Calculations on a surface O atom (bonded to 3 Al; accepting an H bond from O; 2.9 Å below the adsorbate-free surface's top heavy atom) beside intact adsorbed SiCl2 on Al2O3 (amorphous, 7.2 surface OH per nm²) (surface coverage 0.90 nm⁻²) with r²SCAN+rVV10 (remark: one small patch, and a learned potential made the glass; the surface is metastable, as it has a lower form; at best metastable, as a reacted form is lower; a bond of the surface opens) yield a shortest bond length O-Al of 1.78 Å, a longest bond length O-Al of 1.91 Å and a hydrogen-bond length from H to its acceptor (accepted from O) of 1.74 Å.